DFT results

Within r2SCAN+U, at the ground state's structure, LaTeI (Pmmn) is found to have an estimated depth of Ce³⁺'s 5d level below the conduction band of 0.14 eV.
NdSbO4 (P21/c) was studied in HSE06 (remark: 4f levels left out), where its calculated band gap equals 4.28 eV.
Within r2SCAN, the (0 1 0) BaIn surface (Cmcm) (remark: on (010), N next to Ba, H to Ba and In) is found to have a barrier to splitting adsorbed NH3 in r2SCAN of 0.91 eV, a barrier to splitting gaseous NH3 in r2SCAN of 0.30 eV, an energy of NH3's fragments side by side in r2SCAN of -1.00 eV and a transition-state energy for splitting NH3 in r2SCAN of 0.305 eV.
Interstitial Cl in SnGe3Te4 (R3m) was studied in a hydrogen-like model (on r2SCAN+rVV10's band mass) (remark: a hydrogen-like estimate), where its defect's acceptor level, above the valence-band top equals 0.00 eV and its defect's deepest level, from the nearer band edge equals 0.00 eV.
the (10-12) CaZnPb surface (P63/mmc) was studied in r2SCAN, where its surface energy equals 0.58 J/m².
Within HSEsol, Ge26SiTe27 (Fm-3m) (no spin) is found to have a formation energy of -0.04 eV per atom.
Within r2SCAN, the (0 1 0) Hf3S surface (Cmcm) is found to have a work function of 3.74 eV.
Within r2SCAN, Cu3Sn3S8 (R-3m) is found to have a formation energy of -0.43 eV per atom.
Ti4Zn3Al (Pmmm) was studied in r2SCAN+rVV10, where its largest atomic moment equals 0.80 μB, its magnetisation equals 0.00 T, its size of the spin polarisation at Fermi level equals 0.00 % and its lead of parallel spins over the best other order equals -7 meV per magnetic atom.
the (3 1 0) ordered HgTe0.5S0.5 surface (Cm) was studied in r2SCAN+rVV10 (remark: perhaps lowered by a distortion), where its surface energy equals 0.35 J/m².
Within r2SCAN, YAl7V24O72 (P-1) is found to have a formation energy of -2.67 eV per atom.
Within RPBE, the (2 0 1) Th4Si3S surface (Cmmm) (remark: on (201), N next to Th, H to Si and Th) is found to have a barrier to splitting gaseous NH3 in RPBE of 0.18 eV, a barrier to splitting adsorbed NH3 in RPBE of 0.91 eV, a transition-state energy for splitting NH3 in RPBE of 0.184 eV and an energy of NH3's fragments side by side in RPBE of -0.57 eV.
CdMn31N32 (I4/mmm) was studied in r2SCAN, where its shear modulus equals 125 GPa and its Young's modulus equals 313 GPa.
Within r2SCAN, Cu2TiS4 (Imma) is found to have a volume of 17.8 Å³ per atom.
Within r2SCAN, Zr15MnSi16 (C2) is found to have a formation energy of -0.91 eV per atom.
Within RPBE, TlBi2 (P6/mmm) (remark: +1.77 eV on another face) is found to have an adsorption energy of N by RPBE of 1.99 eV.